{"compound": "K₂NiP₂", "space_group": "Cmcm", "method": "r2SCAN", "crystallographic density Dx [g/cm^3]": 2.87, "energy above the convex hull of competing phases [meV/atom]": 233, "cohesive energy [eV atom⁻¹]": 2.98, "DOS at EF [per eV per atom]": 0.65}
{"compound": "AlICl₄", "space_group": "C2/c", "method": "r2SCAN+D4", "ΔEf [eV atom⁻¹]": -1.25}
{"compound": "Ca₁₀V₆O₂₅", "space_group": "P-6", "method": "r2SCAN", "high-frequency dielectric constant": 3.36, "min. optical phonon freq. [1/cm]": -20, "ω_max(Γ) with LO–TO splitting [1/cm]": 956, "dielectric factor 1/ε∞ − 1/ε0 in the Fröhlich coupling": 0.200}
{"compound": "BaHfCl6", "space_group": "R-3", "method": "HSE06", "calculated min. direct gap [eV]": 5.61}
{"compound": "Zn₃In₂Ge₃N₈", "space_group": "Pc", "system": "start: r²SCAN", "method": "GW (G0W0@r2SCAN)", "calculated band gap [eV]": 2.39}
{"compound": "B20 PtGa", "method": "PBEsol", "300 K nanowire resistivity for a square cross section 8 nm on a side [uOhm cm]": 63.7}
{"compound": "K₃Pd₇B₂", "space_group": "R-3m", "method": "r2SCAN", "volume per atom [Å³/atom]": 17.6}
{"compound": "RbAc₂CuTeSe₃", "space_group": "Cmcm", "method": "HSE06", "calculated band gap [eV]": 2.23}
{"compound": "La2CuFeO6", "space_group": "R-3", "method": "r2SCAN+U", "electron band mass [mₑ]": 1.41}
{"compound": "Ti₃ReB₆", "space_group": "Amm2", "method": "PBEsol, Reuss's bound at 300 K", "PBEsol Reuss bulk modulus KR at 300 K [GPa]": 273}
{"compound": "Sr₂PdC₃", "space_group": "P2/m", "method": "r2SCAN", "ΔEf [eV atom⁻¹]": -0.19}
{"compound": "Nb4Mo3Pd", "space_group": "Im-3m", "method": "r2SCAN+rVV10", "α_sol (flat surface) [%]": 32, "localised surface plasmon Q factor (−ε1/ε2) for 633 nm light": 0.35, "reflectance at 633 nm [%]": 67, "visible light transmittance of a film 10 nm thick [%]": 14, "ΔR between polarizations at 633 nm [points]": 0, "imaginary part of the interband dielectric function averaged over 800–2500 nm": 57.2}